Simulation summary

Ga₂CoFe (space group C2/m); DFT (r2SCAN) (remark: doubtful: two programs disagree under PBEsol); lattice parameter b: 5.770 angstrom
Cu₂SOH₂ (space group Pmn2₁); DFT-PBEsol (remark: doubtful); lattice parameter b: 5.109 angstrom; cell parameter along the c axis: 5.741 angstrom
ordered ZnTe₀.₅Se₀.₅ (space group Cm); DFT-PBEsol; lattice parameter b: 4.137 angstrom; cell parameter along the c axis: 10.72 angstrom; ρ: 4.696 g/cc; mean distance to the closest neighbouring atom: 2.481 angstrom; lattice angle β of the conventional cell: 134.3 degrees; shortest Se nearest-neighbour distance: 2.410 angstrom
CsAlSe3 (space group Cc), -0.8% biaxial strain in the (001) plane; hybrid DFT (HSE06); lattice parameter b: 13.24 angstrom; ρ: 3.805 g/cc; mean distance to the closest neighbouring atom: 2.639 angstrom
K₃H₃BrCl₂I₃ (space group P1); DFT-PBEsol (remark: doubtful); lattice parameter b: 8.117 angstrom
BaTiMnBi2O (space group Pmmm); DFT (r2SCAN) (remark: doubtful: two programs disagree under PBEsol); lattice parameter b: 4.460 angstrom
V₂Hg₂O₇ (space group C2/m); DFT (r2SCAN) (remark: doubtful: two programs disagree under PBEsol); lattice parameter b: 9.113 angstrom
As₂SO₆ (space group C2/c); DFT (r2SCAN) (remark: doubtful: two programs disagree under PBEsol); lattice parameter b: 4.789 angstrom; cell parameter along the c axis: 9.049 angstrom